First-principles data

compound & space group & system & theory & remark & result \\
\hline
CrF₆GeIn & P3, #143 & with the lattice vectors of InSnCrF₆ & r2SCAN+rVV10 & doubtful & lowest optical phonon at the zone centre (negative if imaginary) 64.99 cm⁻¹ \\
BiInO₈Ta₂ & P1̄, #2 & (001) plane strained biaxially by -1.6% & r2SCAN & - & volume 13 Å³ per atom \\
AlGa3O4 & C2 & - & PBEsol & - & bulk modulus 100 GPa \\
CaSe₃Sn₂ & Immm, #71 & - & PBEsol & - & formation energy -1.0 eV per atom \\